Co_Ni (next to 2 In, 6 Ni and 3 Sb) in Ni6In2SnSb in P-6m2 (site fraction 1/24) was studied in vdW-DF-cx, where its electronic density of states near the Fermi level (within about 0.4 eV) equals 0.644 states/eV per atom.
Within TPSS, Pt4PdCu7 in P-3m1 is found to have an electronic density of states near the Fermi level (within about 0.4 eV) of 0.423 states/eV per atom.
Within PBEsol, Pb_Ge in HfRu2Ge in Fm-3m (site fraction 1/8) is found to have an electronic density of states near the Fermi level (within about 0.4 eV) of 0.194 states/eV per atom.
Within PBEsol, neutral V_Zn in La5Zn2Te in I4/mcm (supercell of 32 atoms) is found to have an electronic density of states near the Fermi level (within about 0.4 eV) of 1.254 states/eV per atom.
Y2Ag2Mg3 in C2/m was studied in HSE06, where its electronic density of states near the Fermi level (within about 0.4 eV) equals 0.531 states/eV per atom.
Within SOGGA11, Pb_Ge in YCu6Ge2 in P4/mmm (site fraction 1/8) is found to have an electronic density of states near the Fermi level (within about 0.4 eV) of 0.334 states/eV per atom.
Ir2ZnGa in Fm-3m was studied in optB86b-vdW (remark: doubtful), where its electronic density of states near the Fermi level (within about 0.4 eV) equals 0.314 states/eV per atom.
Within PBEsol, Bi_Si in Sc5Si3 in P63/mcm (site fraction 1/12) is found to have an electronic density of states near the Fermi level (within about 0.4 eV) of 0.709 states/eV per atom.
Within SOGGA, neutral Fe_Ga (site 2 of 3) in YFe6Ga6 in Immm (supercell of 26 atoms) is found to have an electronic density of states near the Fermi level (within about 0.4 eV) of 0.635 states/eV per atom, a near-EF spin polarization of -26.62 %, a total spin magnetic moment of the cell of 23.86 μB and a largest local spin magnetic moment μ_spin of 2.623 μB.
Sc2PBi in R-3m was studied in TASK, where its electronic density of states near the Fermi level (within about 0.4 eV) equals 0.258 states/eV per atom.
A neutral Al-on-Cu antisite (next to 8 Al and 4 Pt) in Pt3Cu2Al3 in P4mm (32-atom cell) was studied in HSE06, where its electronic density of states near the Fermi level (within about 0.4 eV) equals 0.291 states/eV per atom.
Within HSE06, Li_Cr in B1 CrN (site fraction 1/16) (remark: not the ground state) is found to have an electronic density of states near the Fermi level (within about 0.4 eV) of 0.176 states/eV per atom, a near-EF spin polarization of 99.26 %, a total spin magnetic moment of the cell of 43 μB and a largest local spin magnetic moment μ_spin of 2.637 μB.
Within OFR2, La2Fe2CSi2 in C2/m is found to have an electronic density of states near the Fermi level (within about 0.4 eV) of 0.536 states/eV per atom.
Ba2V2Ni2As3P in C2 was studied in PBEsol, where its electronic density of states near the Fermi level (within about 0.4 eV) equals 0.560 states/eV per atom, its near-EF spin polarization equals 36.86 %, its largest local spin magnetic moment μ_spin equals 1.061 μB and its alloy formation enthalpy from the I-4m2 parent compounds BaVNiP2 and BaVNiAs2 equals 1.247 meV atom⁻¹.
Zr substituting for La in SrLaNiO4 in Cmcm (1 in 4) was studied in r2SCAN, where its electronic density of states near the Fermi level (within about 0.4 eV) equals 0.080 states/eV per atom, its near-EF spin polarization equals 86.28 %, its total spin magnetic moment of the cell equals 5 μB and its largest local spin magnetic moment μ_spin equals 1.395 μB.
Within r2SCAN+SOC, a neutral Ga vacancy in MgAu8Ga2 in P-1 (33-atom cell) is found to have an electronic density of states near the Fermi level (within about 0.4 eV) of 0.252 states/eV per atom.